Simulation summary

| Compound | Symmetry | Case | Functional | Remark | Result |
|---|---|---|---|---|---|
| Cu4Al | R-3m | (10-11) surface, 9.0 Å film | r2SCAN | - | D(E) averaged from about 0.2 eV below to about 0.2 eV above EF 0.330 states/eV per atom |
| KCl (muriate of potash) | - | slab cut parallel to the (110) plane, about 9 Å thick, with Rb for the outermost K | r2SCAN | - | valence band maximum below the vacuum level 5.9 eV |
| orthorhombic Sr2PdO3 | Immm | (001) surface, 6.4 Å film | HSE06@PBE | - | valence band maximum below the vacuum level 4.2 eV |
| trigonal Sc2AlN3 | P-3m1 | (10-10) surface, 8.1 Å film | LDA | - | valence band maximum below the vacuum level 4.3 eV |
| tetragonal HfZrN2 | P4/mmm | - | LDA | - | compression modulus 293 GPa |
| cubic MgSc2Al | Fm-3m | (110) surface, 9.7 Å film | PBE | - | D(E) averaged from about 0.2 eV below to about 0.2 eV above EF 0.956 states/eV per atom |
| trigonal LaLuY2O6 | P3m1 | - | WC | doubtful: it includes the strain energy of another functional's geometry | ΔEf -3.6 eV per atom |
| RuPd2NiSi8 | Cm | - | PBEsol | - | volume 15 A^3/atom |